4H-carborundum [P63mc, #186], P_C-Ti_Si associate, 4H polytype, charge +1, C3v symmetry, atom: the defect's P, with 3 Si and 1 Ti as neighbours / DFT (r2SCAN) / single-atom (Einstein) wavenumber (stiffest axis, with all other atoms held) 455 cm-1 / single-atom (Einstein) wavenumber (middle axis, with all other atoms held) 452 cm-1 / single-atom (Einstein) wavenumber (softest axis, with all other atoms held) 430 cm-1